Simulation summary

Crystal & Symmetry & Case & Functional & Result \\
\hline
CoCl2 & - & sheet, +2% uniaxial strain in its plane, at right angles to a shortest lattice vector & DFT-PBE & ⟨d_NN⟩ 2.437 Å; distance between the outermost atomic planes 2.635 Å; distance from chlorine to the closest atom in its first coordination shell 2.437 Å; longest center-to-vertex distance in the Cl coordination polyhedron 2.469 Å; in-plane transverse strain -0.724 % \\
CoCu & P3m1, no. 156 & -0.5% equibiaxial strain in (0001) & MEAM (force field) & strain energy per atom 0.562 meV per atom; mean in-plane normal stress in the tension-positive convention -1.583 GPa \\